Computed values

crystal; space group; case; theory; remark; surface energy [J/m²]
CrSi2; P6422; (0001) surface, 10.6 Å film; PBEsol; doubtful: it includes the strain energy of another functional's geometry; 2.14
epsilon-FeSi-type NiSi(001) surface; -; 6.7 Å film; PET-MAD-S 1.6 (machine-learned potential); -; 0.99
CsCl-type CoAl(110) surface; -; 16.1 Å film; SevenNet-0 (machine-learned potential); -; 1.98
NiAl intermetallic; No. 166; (101̄0)-oriented surface, 3.9 Å film; r2SCAN; doubtful: it includes the strain energy of another functional's geometry; 1.76